## TaRu (P4/mmm), (100) surface, ending in Ru over Ta
r²SCAN results
work function Φ: 4.0 eV

## YCo2Ge2 (I4/mmm, tetragonal), (001) surface, a half layer of Y termination above Ge
r²SCAN results
work function Φ: 2.9 eV

## Hf2Ga3 (Fdd2, orthorhombic), (111) surface, HfGa termination above Hf
r²SCAN results
work function Φ: 4.3 eV

## naldrettite (Pd2Sb), (100) surface, Pd2Sb termination above Pd2Sb
r²SCAN results
work function Φ: 4.6 eV

## Pt5InP (P4/mmm, tetragonal), (100) surface, Pt2In termination above Pt3P
r²SCAN results
work function Φ: 4.7 eV

## La6Mg23Sb (Fm-3m, cubic), (111) surface, Mg termination above 4 Mg
r²SCAN results
work function Φ: 3.7 eV

## Mn2CoAl (F-43m), (111) surface, ending in half a plane of Mn over Mn and Co
r²SCAN results
work function Φ: 3.7 eV

## SrMg11Ag (C2/m, monoclinic), (010) surface, 2 Mg termination above 2 Mg and 2 Mg
r²SCAN results
work function Φ: 3.6 eV

## EuBi2S4 (Pnma, orthorhombic), (101) surface, Bi termination above S and 2 S
r²SCAN results
work function Φ: 3.8 eV

## Nb2PS10 (P21212, orthorhombic), (010) surface, S termination above 4 S
r²SCAN+rVV10 results
work function Φ: 5.8 eV

## YPdZn2 (Cmcm, orthorhombic), (001) surface, Zn termination above YPd
r²SCAN results
work function Φ: 4.2 eV

## layered perovskite Sr2RuO4, (101) surface, Sr termination above O
r²SCAN results
work function Φ: 2.1 eV